When lead at the gallium position (PbGa) (site 1 of 2) in epsilon-gallium telluride (P-6m2, no. 187) (1/16 substitution) is calculated with LDA (remark: doubtful: the moment doesn't fit the electron count, so bands are partly filled on this k-mesh), the net spin magnetization integrated over the cell is 0.681 μB and the largest local magnetic moment (spin contribution) is 0.079 μB. We ran PBEsol on a neutral phosphorus vacancy (VP) (site 1 of 5) in monoclinic Al<sub>2</sub>GaIn<sub>2</sub>P<sub>5</sub> (Cm, no. 8) (30-atom simulation cell) (remark: doubtful: the moment doesn't fit the electron count, so bands are partly filled on this k-mesh) and found that its net spin magnetization integrated over the cell is 0.507 μB and its largest local magnetic moment (spin contribution) is 0.056 μB. We ran r2SCAN on a neutral germanium vacancy (VGe) (site 1 of 5) in monoclinic Ge<sub>5</sub>N<sub>8</sub>Sn (Pm, no. 6) (28-atom simulation cell) and found that its net spin magnetization integrated over the cell is 4 μB and its largest local magnetic moment (spin contribution) is 0.726 μB. We ran PBE on germanium at the phosphorus position (GeP) in trigonal K<sub>2</sub>PPb<sub>2</sub>Sb (P3m1, no. 156) (1/4 substitution) (remark: doubtful) and found that its net spin magnetization integrated over the cell is 0.112 μB and its largest local magnetic moment (spin contribution) is 0.027 μB. We ran PBEsol on a neutral aluminum vacancy (VAl) (next to 1 As and 3 P) in trigonal Al<sub>2</sub>AsInP<sub>2</sub> (P3m1, no. 156) (24-atom simulation cell) (remark: doubtful: the moment doesn't fit the electron count, so bands are partly filled on this k-mesh) and found that its net spin magnetization integrated over the cell is 1.184 μB and its largest local magnetic moment (spin contribution) is 0.143 μB. We ran r2SCAN on gallium at the tin position (GaSn) in monoclinic GeN<sub>4</sub>SiSn (P2<sub>1</sub>/m, no. 11) (1/4 substitution) and found that its net spin magnetization integrated over the cell is 1 μB and its largest local magnetic moment (spin contribution) is 0.249 μB. We ran r2SCAN on neutral interstitial fluorine (F<sub>i</sub>) in tetragonal MgO<sub>2</sub>Zn (P4/mmm, no. 123) (32-atom simulation cell) and found that its net spin magnetization integrated over the cell is 1 μB and its largest local magnetic moment (spin contribution) is 0.624 μB. When titanium at the antimony position (TiSb) (site 2 of 3) in a sheet of Sb<sub>3</sub>ScSe<sub>2</sub>Te<sub>4</sub> (1/6 substitution) is calculated with PBE, the net spin magnetization integrated over the cell is 1 μB and the largest local magnetic moment (spin contribution) is 0.721 μB. We ran r²SCAN+rVV10 on a neutral arsenic vacancy (VAs) in rhombohedral Al<sub>2</sub>AsP (R3m, no. 160) (in-plane biaxial strain of +1.2%, (0001) orientation (pseudocubic {111}), 28-atom simulation cell) and found that its net spin magnetization integrated over the cell is 1 μB and its largest local magnetic moment (spin contribution) is 0.135 μB. We ran WC on bismuth at the tungsten position (BiW) in a sheet of SeTeW (1/12 substitution) and found that its net spin magnetization integrated over the cell is 0.998 μB and its largest local magnetic moment (spin contribution) is 0.261 μB. We ran PBE+D3(BJ) on C substituting for Ga (site 4 of 4) in Ga4Se3S (P3m1) (under +2% of biaxial strain in the (0001) plane, 1 in 16) (remark: doubtful: the moment doesn't fit the electron count, so bands are partly filled on this k-mesh) and found that its net spin magnetization integrated over the cell is 0.556 μB and its largest local magnetic moment (spin contribution) is 0.060 μB. We ran HSE03 on nitrogen at the carbon position (NC) (site 4 of 4) in trigonal C<sub>4</sub>Si<sub>3</sub>Ti (P3m1, no. 156) (1/16 substitution) (remark: doubtful) and found that its net spin magnetization integrated over the cell is 0.500 μB and its largest local magnetic moment (spin contribution) is 0.138 μB.